We ran r²SCAN on thiospinel nickel cobalt sulphide (-3% biaxial strain in the (001) plane, other dimensions held) and found that its average nearest-neighbor distance is 2.131 angstrom, its shortest Ni–neighbor distance in the first coordination shell is 2.104 angstrom and its maximum first-shell Ni–neighbour separation r_max is 2.104 angstrom. We ran HSE on 2H-gallium(III) phosphide (+2.25% shear strain between [1-100] and [11-20]) and found that its average nearest-neighbor distance is 2.354 angstrom, its shortest P–neighbor distance in the first coordination shell is 2.354 angstrom and its maximum first-shell P–neighbour separation r_max is 2.372 angstrom. We ran GGA-PBEsol on intermetallic Al3Cu7 (Cm) (on the lattice of Ni3Cu7) and found that its average nearest-neighbor distance is 2.437 angstrom and its ⟨d⟩ from the Al site to its 12 NNs is 2.529 angstrom. We ran r²SCAN on intermetallic Ti3MnPd4 (P4/mmm) (-2.4% biaxial strain in the (001) plane, other dimensions held) and found that its average nearest-neighbor distance is 2.583 angstrom, its shortest Pd–neighbor distance in the first coordination shell is 2.590 angstrom and its maximum first-shell Pd–neighbour separation r_max is 3.263 angstrom. We ran r²SCAN on Ni2N (Pbcn) (on the lattice of Mn2N) and found that its average nearest-neighbor distance is 1.891 angstrom and its ⟨d⟩ from the Ni site to its 3 NNs is 1.954 angstrom. We ran r²SCAN on YZnPb (P63/mmc) (-2.25% biaxial strain in the (11-20) plane, other dimensions held) and found that its average nearest-neighbor distance is 2.806 angstrom, its shortest Zn–neighbor distance in the first coordination shell is 2.701 angstrom and its maximum first-shell Zn–neighbour separation r_max is 2.924 angstrom. When MnFe2Sn (P4/mmm) (on the lattice of MnFe2Al) is calculated with GGA-PBEsol, the average nearest-neighbor distance is 2.428 angstrom and the ⟨d⟩ from the Sn site to its 8 NNs is 2.432 angstrom. We ran r²SCAN on InBAs2 (P3m1) (on the lattice of InBP2) and found that its average nearest-neighbor distance is 2.196 angstrom and its mean first-shell distance at the As site is 2.243 angstrom. We ran r²SCAN on intermetallic HfV4Mo (Cmmm) (on the lattice of TiV4Mo) and found that its average nearest-neighbor distance is 2.519 angstrom and its ⟨d⟩ from the Hf site to its 14 NNs is 2.872 angstrom. When Ba3Sr3Ir3Al2Ga (Cm) (+1.6% uniaxial strain along [010], other dimensions held) is calculated with r²SCAN, the average nearest-neighbor distance is 2.895 angstrom, the shortest Al–neighbor distance in the first coordination shell is 2.497 angstrom and the maximum first-shell Al–neighbour separation r_max is 2.511 angstrom. We ran r2SCAN+D3(BJ) on magnesium tin oxide (MgSn3O4) (I4mm) (+1.2% shear strain between [110] and [001]) and found that its average nearest-neighbor distance is 2.120 angstrom, its shortest Sn–neighbor distance in the first coordination shell is 2.180 angstrom and its maximum first-shell Sn–neighbour separation r_max is 2.274 angstrom. We ran GGA-PBEsol on Na2MnSnSe4 (I-4) (+2.4% uniaxial strain along [001], other dimensions held) and found that its average nearest-neighbor distance is 2.600 angstrom, its shortest Se–neighbor distance in the first coordination shell is 2.473 angstrom and its maximum first-shell Se–neighbour separation r_max is 3.004 angstrom.